First-principles data

| Compound | Case | Theory | Remark | Optical permittivity perpendicular to c | Optical permittivity along c |
|---|---|---|---|---|---|
| wurtzite AlN with Fe on 8.33% of the cation sites | stress-free, one quasi-random Al44Fe4N48 cell | HSE | the same calculation in r2SCAN+rVV10 missed its lab check | 4.39 | 4.59 |
| wurtzite GaN with Ca on 16.7% of the cation sites and Zr on 16.7% of the cation sites | (0001) film at -2% biaxial strain, one quasi-random Ga32Ca8Zr8N48 cell | r²SCAN+rVV10 | this method missed its lab check | 5.91 | 6.08 |